First-principles data

rhombohedral ordered HgS$_{0.5}$Te$_{0.5}$ (R3m) by PBE (remark: doubtful: it includes the strain energy of another functional's geometry) → ΔE$_{f}$ -0.09 eV atom⁻¹
rhombohedral ordered Cd$_{0.5}$Hg$_{0.5}$Te$_{0.125}$S$_{0.375}$Se$_{0.5}$ (R3m) by PBE → ΔE$_{f}$ -0.39 eV atom⁻¹
tetragonal yttrium tetraboride (P4/mbm) by PBE+D2 (remark: doubtful: it includes the strain energy of another functional's geometry) → ΔE$_{f}$ -0.57 eV atom⁻¹; vs experiment: formation enthalpy -261.7 kJ/mol (UB4 type, 298 K, reaction calorimetry with Pt)
SnGeSi (Imm2) by PBEsol → ΔE$_{f}$ 0.09 eV atom⁻¹